Simulation summary

GGA-PBEsol predicts that IrRhGe2 in No. 26 (1/1 superlattice) has a density of states within about 0.4 eV of the Fermi level of 0.485 states/eV per atom and a highest zone-centre vibration of the computed cell of 265.3 cm⁻¹.
DFT-LDA gives Ca4Pt4ZnCd in No. 47 (1/1 superlattice) a density of states within about 0.4 eV of the Fermi level of 0.391 states/eV per atom.
GGA-PBEsol predicts that SrNiRuSiGe in No. 115 (2/2 superlattice) (remark: doubtful: the k-mesh, or the interpolation on it, may be too coarse) has a density of states within about 0.4 eV of the Fermi level of 0.472 states/eV per atom.
BEEF-vdW predicts that Nb2SiC in P63/mmc has a density of states within about 0.4 eV of the Fermi level of 0.392 states/eV per atom.
r²SCAN gives Sc2CuAl3 in No. 156 a density of states within about 0.4 eV of the Fermi level of 0.535 states/eV per atom.
GGA-PBEsol gives Sc6BC in No. 10 (1/1 superlattice) (remark: doubtful: the average over energy may be far from the value at the Fermi level itself, and can even change the other way) a density of states within about 0.4 eV of the Fermi level of 1.228 states/eV per atom.
GGA-PBEsol gives Nb2NiPt in No. 10 (4/4 superlattice) a density of states within about 0.4 eV of the Fermi level of 0.891 states/eV per atom.
GGA-PBEsol gives SnSb in No. 51 (3/3 superlattice) (remark: doubtful) a density of states within about 0.4 eV of the Fermi level of 0.463 states/eV per atom.
r²SCAN predicts that TaNbIr6 in No. 164 (2/2 superlattice) has a density of states within about 0.4 eV of the Fermi level of 0.379 states/eV per atom.
GGA-PBEsol gives Ta2Ti2WRu3 in No. 123 (4/4 superlattice) a density of states within about 0.4 eV of the Fermi level of 0.660 states/eV per atom, a shear modulus (Hill average) of 80.56 GPa, a Young's modulus (Hill average) of 217.6 GPa, an elastic constant C11 of 337.1 GPa, an elastic constant C12 of 207.0 GPa and an elastic constant C13 of 173.6 GPa.
r²SCAN predicts that Mo4Ir2PtAg in Pmm2 has a density of states within about 0.4 eV of the Fermi level of 0.573 states/eV per atom.
HSE predicts that NpAlGa in P6/mmm (2 + 2 superlattice) has a density of states within about 0.4 eV of the Fermi level of 0.531 states/eV per atom, a spin polarisation near the Fermi level of 15.85 % and a largest spin moment on one atom of 3.837 μB.
r²SCAN gives Co3Ru3Al5Ge in No. 65 (2/2 superlattice) a density of states within about 0.4 eV of the Fermi level of 0.497 states/eV per atom, a spin polarisation near the Fermi level of 8.58 % and a largest spin moment on one atom of 0.488 μB.
MVS gives Zr2Ti2Ag in No. 65 (1/1 superlattice) a density of states within about 0.4 eV of the Fermi level of 1.011 states/eV per atom.
r²SCAN gives ZrTa3Sn2 in No. 42 a density of states within about 0.4 eV of the Fermi level of 0.629 states/eV per atom.
DFT-LDA predicts that 1T-TaSe2 in P-3m1 has a density of states within about 0.4 eV of the Fermi level of 0.491 states/eV per atom.